First-principles data

We ran r2SCAN molecular dynamics on the O primary knock-on atom (PKA) in InGaZnO4 (IGZO) (layered, Ga/Zn-ordered structure, axes b < a < c, bonded to 1 Ga and 3 In, 182-atom cell at 0 K, kicked along [-1 0.76 0.51], 20° from pointing at a bonded neighbour, on a line that passes 0.8 Å from the In atom 2.1 Å ahead, one trajectory after a recoil of 29.7 eV) (remark: may be off, as a trajectory didn't conserve energy well; may depend on the k-points and the cell's size) and found that its potential energy relative to the perfect crystal at 312.67 fs is 13.65 eV, its potential energy relative to the perfect crystal at 470.16 fs is 11.70 eV and its potential energy relative to the perfect crystal at 702.66 fs is 9.12 eV.

When a recoiling O atom in Si2N2O (sinoite structure, axes c < b < a, bonded to 2 Si, 200-atom cell at 0 K, kicked about 3° off [100], 18° from pointing at a bonded neighbour, on a line that passes 0.5 Å from the Si atom 1.6 Å ahead, one trajectory after a recoil of 35.7 eV) is calculated with HSE06 on r2SCAN geometries (remark: not checked against measurements), the trajectory's peak potential energy above that of the defect-free crystal is 28.08 eV.

When the Mo primary knock-on atom (PKA) in MoS2 (molybdenum disulphide) (2H stacking, CN = 6 (S), 150-atom cell, 0 K, cell parameters from r2SCAN+rVV10, launched in the [1 -0.71 -0.29 -0.73] direction, 24° off the nearest bond, miss distance 1.0 Å from the S atom 2.2 Å in front, one MD trajectory, 20.6 eV PKA) is calculated with RPBE on r2SCAN geometries (remark: not checked against measurements), the trajectory's peak potential energy above that of the defect-free crystal is 16.24 eV.